DFT results

[GGA-PBEsol] LuAl3 (space group P63/mmc): bulk modulus B = 81 GPa
[GGA-PBE] KFeSe2 (space group C2), neutral point defect V_Se, 32-atom supercell, referenced to the pure elements (remark: doubtful: it includes the strain energy of another functional's geometry): defect formation energy = 2.17 eV
[GGA-PBE] Bi2O2S (space group I4/mmm), N substituting for O, 1 in 10 (remark: doubtful: it includes the strain energy of another functional's geometry): ΔE_sub = 4.01 eV
[r²SCAN] lutetium nickel borocarbide (LuNi2B2C) (space group I4/mmm), (100) facet, d_slab = 5.2 Å: average DOS within approximately ±0.2 eV of the Fermi level = 0.541 states/eV per atom
[r²SCAN+rVV10] 2H-molybdenum diselenide: calculated largest eigenvalue gap in the neighborhood of the Fermi level = 0.943 eV, calculated electronic gap between occupied and empty levels = 0.943 eV; vs measured: band gap 1.1 eV (indirect)
[PBE+D3(BJ)] In4Se3S (space group C2/m), Pb substituting for In (site 4 of 4), 6.25% Pb (remark: doubtful: the moment doesn't fit the electron count, so bands are partly filled on this k-mesh): total spin magnetic moment of the cell = 0.766 μB, highest spin moment of any atom = 0.104 μB
[r²SCAN] Co3NiSi4 (space group R3): average DOS within approximately ±0.4 eV of the Fermi level = 0.327 states/eV per atom
[PET-OMAD-S (machine-learned potential)] Hf4AuCu (space group C2/m), (100) facet, d_slab = 5.7 Å: surface formation energy = 2.50 J/m2
[GGA-PBEsol] rutile-type iridium oxide, (001) facet, d_slab = 6.3 Å: surface formation energy = 2.60 J/m2
[PET-OMat-S (machine-learned potential)] MgZrN2 (space group R-3m), (11-20) surface, 9.7 Å film: surface formation energy = 2.27 J/m2
[GGA-PBEsol] TiNbCN (space group P3m1): calculated band gap Eg = 0.00 eV
[PET-MAD-S 1.6 (machine-learned potential)] ordered Ge1.5Si1.5N4 (space group P-6): volume = 11.3 Å³/atom
[optB88-vdW] ordered WS0.5Se1.5 (space group Pmc21): calculated band gap Eg = 0.95 eV
[GGA-PBE] Fe2Co2PtNi (space group P4/mmm): elastic stiffness c12 = 187.7 GPa, elastic stiffness c13 = 170.0 GPa, elastic stiffness c33 = 236.1 GPa, elastic stiffness c44 = 116.6 GPa
[r²SCAN] CsRb3Na2O6 (space group Pmm2): electron band mass = 1.64 m_0
[GGA-PBE] ordered Ga0.5Al0.5As (space group P3m1), (11-20) facet, d_slab = 10.0 Å: CBM depth below vacuum = 3.92 eV
[PET-OMat-S (machine-learned potential)] Co4Al3Fe (space group Im-3m), neutral Co vacancy, 32-atom cell, from the pure elements: defect formation energy = 1.44 eV
[HSE06@PBE] disilicon dinitride oxide (Si2N2O), (110)-oriented slab, thickness: approx. 9 Å: VBM depth below vacuum = 7.69 eV
[r²SCAN] CaCd2As2 (space group P-3m1) (remark: doubtful: it includes the strain energy of another functional's geometry): formation energy from the elements = -0.73 eV atom⁻¹
[GGA-PBEsol] Ti3AlN4 (space group P-43m), neutral Ti-on-Al antisite, 32-atom cell: average DOS within approximately ±0.4 eV of the Fermi level = 0.474 states/eV per atom
[GGA-PBEsol] YGaO3 (space group C2/m), (001) facet, d_slab = 18.1 Å: mean distance to the closest neighbouring atom = 1.929 Å, separation of the film's two opposite outermost atomic planes = 16.49 Å, minimum distance between any two atoms = 1.806 Å
[GGA-PBE] Ti2CSn MAX phase, (11-20) facet, d_slab = 7.9 Å: mean distance to the closest neighbouring atom = 2.271 Å, separation of the film's two opposite outermost atomic planes = 6.723 Å, minimum distance between any two atoms = 2.021 Å
[MACE-MPA-0 (machine-learned potential)] CoRh3Ag2Cu2 (space group P1): polycrystalline transverse sound velocity = 2.236 km/s, Debye characteristic temperature from elastic data = 308.0 K
[r²SCAN+D3(BJ)] Nb2W2S5Te2Se (space group Pm): mixing energy relative to Nb2W2S5Se3 and Nb2W2S5Te3 in the Pm structure = -0.143 meV/atom